We ran GGA-PBEsol on Zn substituting for Al at the Σ5 (310)[001] symmetric tilt grain boundary in θ-CuAl2 (one solute atom per 0.91 nm²) (remark: not checked against measurements) and found that its Rice-Wang embrittlement energy per solute atom, signed negative for embrittlers and positive for cohesion enhancers, solute at its lowest-energy site on either fracture surface is -0.11 eV.
When the homogeneous gas reaction in which SnCl2 and SiH2I2 swap ligands to yield SnClI and SiH2ClI is calculated with ωB97X-D3(BJ), the molar reaction entropy ΔrS at T = 298 K and p = 1 bar is 11.2 J/(mol K) and the zero-point energy correction to the reaction enthalpy is 1.1 kJ/mol.
We ran RPBE on a lone Ta ad-atom on Ru(10-10) (remark: the same calculation in r2SCAN+rVV10 missed its lab check on barriers; the slab's magnetism may be an artefact) and found that its minimum activation energy for surface diffusion by hopping is 0.294 eV, its hopping diffusion barrier along the second easiest direction is 1.248 eV and its exchange diffusion barrier with a surface atom is 1.641 eV.
We ran TASK on interstitial H near the interface of ZrO2/SiO2 on Si(001) (0.7 Å into the amorphous SiO2 from interface 2, the first interface of SiO2 with ZrO2, bonded to 1 O at charge +1, bonded to 2 Zr at charge -1) (remark: one site in one model; one charge is only metastable; the H stays a proton, with its electrons on the stack's own atoms; the same calculation in HSE06 missed its lab check) and found that its +1/0 trap level above the silicon valence band edge is 1.22 eV.
We ran BEEF-vdW on rescaled rev-vdW-DF2 geometries on interstitial sulfur just below the Al/Rh-terminated (110) surface of RhAl (1.3 S atoms/nm², most stable site 2.15 to 4.3 Å deep) (remark: the same calculation in rev-vdW-DF2 missed its lab check on pure metals; metastable, as a structure with a displaced host atom lies lower) and found that its ΔE_abs of S vs. gas-phase H2S − H2 (negative = exothermic) is 4.76 eV and its relative energy (on-surface sulfur taken as zero) is 6.14 eV.
We ran r²SCAN on HSE06 geometries on the complex formed by a phosphorus atom occupying a silicon lattice site and a fluorine atom occupying an oxygen lattice site in zircon-type hafnium silicate (charge -1, spin 1/2, about C1 symmetry, nucleus: Hf with 8 O at 2.04 to 2.29 Å, 3.46 Å from the atom with the most spin) (remark: this charge is never the stable one) and found that its local spin population from Voronoi analysis is 0.005 electrons.
We ran r²SCAN on a Ga atom (bonded to 4 O; 3.54 Å from the defect) at interstitial H (charge -1; as H on metal; nearest metals Zn at 1.7 Å, Zn at 1.7 Å, Ga at 2.6 Å, Ga at 3.0 Å and Zn at 3.4 Å) in amorphous Ga-Zn-O with Ga:Zn = 1:1 (remark: not checked against measurements; a learned potential made the glass; the structure isn't a minimum in HSE06; usually not the lowest form at this charge; without the cell's charged background, about 0.2 eV higher per unit of positive charge; with the core hole its sign may differ) and found that its initial-state contribution to the Ga 1s binding energy shift from the average over Ga atoms in the defect-free film is 0.26 eV and its initial-state gallium 1s core-electron binding energy minus that of the same atom without the defect is 0.05 eV.
We ran harmonic transition-state theory on RPBE//rev-vdW-DF2 on the reaction SiH3CH3* → SiH2CH3* + H* on Si-terminated CoSi2(111) precovered with 5.4 CH3 per nm² (1.12 nm² cell) (remark: the surface itself rearranges; DFT didn't follow the whole path; the reactant is unbound in this method, so this means little) and found that its log10 of the forward rate coefficient in s⁻¹ at 200 °C is 3.9, its log10 of the forward rate coefficient in s⁻¹ at 300 °C is 5.3 and its log10 of the forward rate coefficient in s⁻¹ at 400 °C is 6.2.
We ran HSE on N on O's site in ZrSiO4 (I41/amd) (net spin 1 μB at charge 0 and 0 μB at charge -1) and found that its mass-weighted displacement ΔQ between charge states 0 and -1 is 2.09 amu^½ Å and its maximum atomic displacement between charge states 0 and -1 is 0.14 Å.
When B on Si's site next to Se on Si's site in diamond cubic Si (Fd-3m) (charge 0, spin 1/2, about Cs symmetry, nucleus: B with 3 Si at 2.07 Å and 1 Se at 2.38 Å, part of the defect, 4.1 Å from the atom with the most spin) is calculated with r²SCAN on HSE06 geometries (remark: probably depends on the cell's size), the e²qQ/h for ¹¹B is 2.80 MHz and the local spin population from Voronoi analysis is 0.093 electrons.
We ran r²SCAN on an ordered alloy with Ge on 1 of 16 W sites in W (Im-3m) (neutral W15Ge cell of symmetry Pm-3m, in tension along [100], other stresses relaxed) and found that its lateral strain ε_lat parallel to [010] at 15% axial extension is -4.8 %, its lateral strain ε_lat parallel to [010] at 16.2% axial extension is -5.3 % and its lateral strain ε_lat parallel to [010] at 17.5% axial extension is -5.8 %.
When C on Si's site next to Mg on Si's site in 4H-SiC (P63mc) (4H polytype, charge -1, spin 1/2, on the quasi-cubic site of Si and the quasi-cubic site of Si, about C1 symmetry, nucleus: C with 1 C at 1.57 Å, 2 Si at 1.92 to 1.93 Å and 1 Mg at 2.26 Å, with the most spin) is calculated with HSE, the A_iso(¹³C) is 72.4 MHz, the axial component b of the carbon-13 hyperfine tensor (A∥ = a + 2b) is 58.2 MHz, the local spin population from Voronoi analysis is 0.614 electrons, the local s-channel spin population (PAW-sphere projection) is 0.021 electrons and the Np↑ − Np↓ in the atom's PAW sphere is 0.326 electrons.
When the complex formed by a fluorine interstitial and a substitutional sulfur dopant in germanium (Ge) (net spin 1 μB at charge 0 and 0 μB at charge -1) is calculated with HISS + one-dimensional multiphonon theory with HSE06 coupling (remark: one charge is never the lowest (negative U); it has rearranged away from the named sites; one vibration describes it poorly; from an extrapolated curve; such values missed their lab check badly, and real capture can be far faster), the σp(T = 300 K) for direct multiphonon capture of a hole at a defect of charge -1 is 4.6e-16 cm².
We ran LC-ωPBE-D3(BJ)/SMD//B3LYP-D4 on the aqueous Si-Si bond oxidation reaction Si(SiH3)(OH)2-SiH3 + H2O2 (cluster model of silicon) (1 further explicit water, etchant at 1 mol/L, multistep oxidation) (remark: this method missed its lab check) and found that its Gibbs free energy of the reactant complex relative to the separated reactants at 25 °C is 23.5 kJ/mol, its Gibbs free energy of the first transition state (Si-O bond formation and 2 H transfers) relative to the separated reactants at 25 °C is 112.3 kJ/mol, its Gibbs energy of the addition intermediate at 25 °C measured from the isolated reactants is 82.0 kJ/mol, its Gibbs free energy of TS2 (Si–O formation, Si–Si and O–O cleavage, H transfer) relative to the separated reactants at 25 °C is 105.2 kJ/mol and its Gibbs free energy of the product complex relative to the separated reactants at 25 °C is -520.7 kJ/mol.
We ran r²SCAN on polar orthorhombic (Pca21) Hf0.5Zr0.5O2 with Al on 6.25% of the cation sites, Ti on 3.12% of the cation sites and compensating vacancies on 1.56% of the O sites (stress-free, one quasi-random Zr15Hf14Al2TiO63 cell, uniform polarization reversal with oxygen crossing the cation planes, through Pbcm) (remark: the same calculation in r2SCAN+rVV10 missed its lab check; real films switch at far lower fields) and found that its theoretical intrinsic coercivity from the steepest slope of the polarization-reversal path, forward is 16.4 MV/cm and its homogeneous-switching coercive field from the path's steepest slope, backward is 15.5 MV/cm.
When the reaction O-AlMe2* + MeOH → O-AlMe(OMe)* + CH4 (co-reactant's ligand exchange; following O-H* + AlMe3 → O-AlMe2* + CH4; the grafted Al is bonded to one O and one OH of the surface) on α-cristobalite SiO2(101) with 4.9 single silanols per nm² (1.63 nm² cell) is calculated with transition-state theory on rev-vdW-DF2//r²SCAN+rVV10 (remark: r2SCAN+rVV10 missed its lab check on barriers), the log10 k for the surface reaction of the adsorbed reactant (k in s⁻¹, 100 °C) is 3.3, the log10 k for the surface reaction of the adsorbed reactant (k in s⁻¹, 200 °C) is 5.2, the log10 k for the surface reaction of the adsorbed reactant (k in s⁻¹, 300 °C) is 6.4 and the log10 k for the surface reaction of the adsorbed reactant (k in s⁻¹, 400 °C) is 7.2.
We ran HSE on Pt on Pb's site in tetragonal PbTiO3 (P4mm) (remark: spin-orbit coupling matters here, and is left out; less sure for a partly filled d or f shell; the host's gap is unsure) and found that its charge-state transition level (+/0) referenced to the VBM is 0.22 eV and its charge-state transition level (+/0) under the CBM is 2.89 eV.
We ran GGA-PBEsol on polar orthorhombic (Pca21) Hf0.25Zr0.75O2 with Si on 6.25% of the cation sites (stress-free, one quasi-random Zr23Hf7Si2O64 cell, lowest unconstrained path found for polarization reversal in 32 formula units) (remark: not checked against measurements; a more distorted form of the stress-free polar phase is lower; the path passes a structure below both polar states) and found that its ferroelectric switching barrier is 4.5 meV per formula unit.
We ran DD-r²SCAN on Si on B's site next to Si on B's site in BN (F-43m) (in its lowest form at each charge) (remark: the pair may not be bound; not checked against measurements) and found that its Ω_rel for q = +2 with EF at the valence-band maximum is 13.8 Å³, its relaxation volume in charge state +2 with the Fermi level at the conduction band minimum is 15.0 Å³, its minimum dE_f/dε over defect orientations for biaxial tensile strain in the (001) plane, q = +2, EF at the VBM is -557 meV/%, its maximum dE_f/dε over defect orientations for biaxial tensile strain in the (001) plane, q = +2, EF at the VBM is -553 meV/%, its lowest slope of formation energy vs. tensile strain among defect orientations, uniaxial stress along [110], charge +2, Fermi level at the valence band maximum is -281 meV/% and its max. dE_f/dε over orientations (uniaxial stress ∥ [110], tensile ε > 0, q = +2, EF = E_VBM) is -277 meV/%.
We ran transition-state theory with Eckart tunneling on ωB97M-V//ωB97X-D3(BJ) on the gas-phase protolysis SiCl4 + CH3CH2OH → SiCl3OCH2CH3 + HCl (remark: this method missed its lab check on rates; part of the path wasn't followed, so the barrier may be higher) and found that its log₁₀ reaction probability per collision (100 °C, high-pressure limit) is -13.7, its log₁₀ reaction probability per collision (200 °C, high-pressure limit) is -12.0, its log₁₀ reaction probability per collision (300 °C, high-pressure limit) is -10.8 and its log₁₀ reaction probability per collision (400 °C, high-pressure limit) is -10.0.
When a Cl atom (bonded to 3 La of the surface; accepting an H bond from O) of reacted SiHCl3 (split into Cl2HSi (on O) and Cl (on La)) on hydroxylated hexagonal La2O3(0001) with a surface OH concentration of 10.0 × 10¹⁴ cm⁻² (coverage 0.83 per nm²) is calculated with r²SCAN on r²SCAN+rVV10 geometries (remark: one of several forms of this termination; the surface is metastable, as it has a lower form; other products may be lower; a little less sure, as it converged slowly), the atoms-in-molecules (AIM) charge on Cl with the core vacancy present and its charge counted is -0.01 e and the ΔN_Bader of the adsorbate (core-hole state minus ground state, overestimates charge transfer) is 0.18.
We ran PW6B95-D3(BJ)//ωB97X-D3(BJ) on the initial complex formed between PtF6 and HI in the gas phase before protolytic cleavage to PtF5I and HF (triplet) (remark: not checked against measurements; strong spin-orbit coupling is left out) and found that its enthalpy relative to the separated reactants at 298 K is -116.8 kJ/mol.
When an iridium atom occupying a tin lattice site in rutile tin dioxide (#136) (net spin 2 μB at charge +1 and 1 μB at charge 0) is calculated with HSE, the mass-weighted displacement ΔQ between charge states +1 and 0 is 1.16 amu^½ Å and the maximum atomic displacement between charge states +1 and 0 is 0.05 Å.
When Hf on Al's site in wurtzite AlN (P63mc) (net spin 1 μB at charge 0 and 2 μB at charge -1) is calculated with HISS (remark: the spin is unsure), the mass-weighted displacement ΔQ between charge states 0 and -1 is 2.38 amu^½ Å and the maximum atomic displacement between charge states 0 and -1 is 0.15 Å.
We ran DD-RSH-CAM on a platinum atom occupying an indium lattice site in InAl3As4 (indium aluminum arsenide) (#215) (an ordered alloy) and found that its nearest-neighbour Pt–As distance, charge state +2 is 2.43 Å, its off-centre displacement of the Pt atom at charge +2 is 0.06 Å, its nearest-neighbour Pt–As distance, charge state +1 is 2.42 Å, its off-centre displacement of the Pt atom at charge +1 is 0.15 Å, its nearest-neighbour Pt–As distance, charge state 0 is 2.46 Å and its off-centre displacement of the Pt atom at charge 0 is 0.01 Å.
When the etch step *TaCl + *Cl → TaCl2(g) (the Ta is an adatom, and takes Cl from the terrace) on Ta(110) with 0.8 Cl/nm² on the terrace (1.23 nm² cell) is calculated with RPBE//r²SCAN+rVV10 (remark: not checked against measurements; a higher saddle may lie on the way; its electronic state is in doubt), the energy barrier is 0.27 eV.
When the complex formed by a silicon atom occupying a zirconium lattice site and a calcium atom occupying a zirconium lattice site in m-zirconium dioxide (in its lowest form at each charge) is calculated with DD-r²SCAN (remark: not checked against measurements), the lowest eigenvalue of the elastic dipole tensor in charge state -2, with the Fermi level at the VBM (positive for lattice expansion) is -6.8 eV, the elastic dipole P_mid (intermediate eigenvalue, positive for outward expansion of the crystal), charge -2, EF = VBM is 11.8 eV and the largest principal value of the elastic dipole tensor in charge state -2 with the Fermi level at the VBM (positive for lattice expansion) is 20.4 eV.
We ran r²SCAN-D4//ωB97X-D3(BJ) on the reactant complex of the gas-phase ligand exchange InHF2 + BH3 → InH2F + BH2F (singlet) (remark: not checked against measurements) and found that its enthalpy relative to the separated reactants at 298 K is -100.4 kJ/mol.
We ran ωB97M-V/C-PCM//B3LYP-D4 on the reaction in water in which HO2⁻ retains its O–O bond while cleaving the Si–O bond of a Si(OSiH3)3-OH cluster used to model SiO2 (3 further explicit waters, etchant at 1 mol/L, associative path) (remark: this method missed its lab check) and found that its ΔG‡(TS1) vs. separated reactants (Si–O formation, 25 °C) is 20.1 kJ/mol, its free-energy difference at 25 °C (first intermediate, an adduct, minus separated reactants) is -5.1 kJ/mol, its ΔG of TS2 vs. separated reactants (H transfer, 25 °C) is 39.8 kJ/mol, its second-intermediate free energy referenced to the free reactants (adduct, 25 °C) is 37.8 kJ/mol and its Gibbs free energy change from the isolated reactants to transition state 3 (silicon–oxygen bond scission) at 25 °C is 50.5 kJ/mol.
When an O vacancy with added N near the interface of SiO2 on Si(001) (model 2) (0.8 Å into the Si from interface 1) is calculated with r²SCAN (remark: one site in one model; includes a wider rearrangement of the stack; its depth differs with its charge; not checked against measurements), the ΔE_pass (molecular N2 reference, EF at Si midgap, negative if exothermic) is -1.00 eV and the energy change on passivation by NH3, giving off 3/2 H2, with the Fermi level at the centre of the silicon band gap (negative if energy is released) is -0.01 eV.
We ran HSE06 on r²SCAN geometries on the recoil ejection of H2O from the surface of amorphous HfO2 with 6.7 OH per nm², then modified (added HCl: 0.8 per nm²) (kick along the outward normal to the group H2O as a whole, which has 1 O-Hf bond to the surface and whose O lies 0.73 Å below the highest atom, 1.19 nm² cell at 0 K) (remark: not checked against measurements; a learned potential made the glass) and found that its unrelaxed removal energy of neutral H2O (all atoms fixed) is 2.08 eV.
When AlHCl2* dissociation to AlCl2* + H* on the RuAl(110) surface exposing both Al and Ru is calculated with r²SCAN+rVV10//rev-vdW-DF2 (remark: this method puts whole depositions too far uphill; the slab's lower magnetic state isn't used), the reaction energy for separately adsorbed reactants and products is 0.05 eV.